Q: What does LDA give for the (010) surface of orthorhombic IrAl₃ (space group Pnma) (11.5 Å film) (remark: doubtful: it includes the strain energy of another functional's geometry)?
A: The surface energy per unit area is 1.79 J m-2.